DFT results

Na2Ca2SbBi (space group P4mm) was studied in HISS+SOC, where its theoretical direct band gap equals 1.287 eV. Within HSE12, rhombohedral CdGaSbSe (space group R3m, no. 160) is found to have a theoretical direct band gap of 1.270 eV.